First-principles data

At the hybrid DFT (HSE06) level, CaLaAg<sub>2</sub> in Fm-3m, no. 225 (remark: without LO-TO splitting) shows a highest optical phonon frequency at Γ of 166 cm^-1.
At the TM level, Ca3MgPSbI2 in Pm shows an average electron effective mass of 0.44 m₀.
At the AM05 level, BaMgO<sub>2</sub> in P4/nmm, no. 129 (remark: without LO-TO splitting) shows a highest optical phonon frequency at Γ of 542 cm^-1.
According to hybrid DFT (HSE06), TlInS in Cmcm, no. 63 ((001)-plane biaxial strain: -2.4%) has a N(E) within ~0.2 eV of E<sub>F</sub> of 0.144 states/eV per atom, an energy relative to the unstrained structure of 7.749 meV per atom and a mean in-plane normal stress in the tension-positive convention of -1.876 GPa.
According to DFT (PBEsol), CuFeI4 in I-4 (remark: not the ground state) has a magnetization M of 0.81 μB per atom.
At the rev-vdW-DF2 level, TiSnS<sub>4</sub> in P-3m1, no. 164 ((0001)-plane biaxial strain: +2.25%) shows an energy relative to the unstrained structure of 9.724 meV per atom and a mean in-plane normal stress in the tension-positive convention of 3.220 GPa.
At the DFT (PBEsol) level, AgAl<sub>4</sub> in C2/m, no. 12 shows a computed VBM–CBM gap of 0.00 eV.
At the vdW-DF2 level, RhPdAs in F-43m (remark: doubtful: it includes the strain energy of another functional's geometry) shows a formation energy from the elements of 0.08 eV per atom.
According to GW (G₀W₀@HSE06), CaZnTeO<sub>5</sub> in C2/c, no. 15 has a computed VBM–CBM gap of 5.01 eV.
According to DFT (LDA), Sn<sub>2</sub>Ge<sub>3</sub>S<sub>2</sub>Se<sub>3</sub> in R3m, no. 160 (-2.25% axial strain along [0001] at fixed cross-section) (remark: doubtful: the gap is so narrow that the bands may be crossed or inverted) has a computed minimum direct band gap of 0.368 eV.
According to PET-OMat-S (machine-learned potential), Cd4SSe3 in Pm (remark: without LO-TO splitting) has a highest optical phonon frequency at Γ of 246 cm^-1.
At the DFT (PBEsol) level, CsMg<sub>4</sub>As<sub>3</sub> in P4/mmm, no. 123 shows an elastic stiffness constant C<sub>13</sub> of 11.19 GPa, an elastic stiffness constant C<sub>33</sub> of 39.94 GPa, an elastic stiffness constant C<sub>44</sub> of 11.33 GPa, a VRH Poisson's ratio of 0.226, a longitudinal wave velocity of the polycrystalline aggregate of 3.891 km s⁻¹ and an isotropic aggregate V<sub>S</sub> of 2.316 km s⁻¹.
At the WC level, TiAuZnAl in Pmmm, no. 47 shows a N(E) within ~0.2 eV of E<sub>F</sub> of 0.559 states/eV per atom and an average Fermi velocity of 4.415 10⁵ m/s.
According to mTASK, BeInAlTe<sub>4</sub> in I-4, no. 82 has a computed VBM–CBM gap of 1.59 eV.
According to DFT (PBEsol), VInO<sub>2</sub> in R-3m, no. 166 has a formation energy from the elements of -1.76 eV per atom.
At the hybrid DFT (HSE06) level, chalcopyrite CdSnP2 in I-42d (+4.5% shear strain between [110] and [001]) shows a lowest Γ-point phonon frequency excluding acoustic modes (imaginary reported as negative) of 62.13 cm^-1.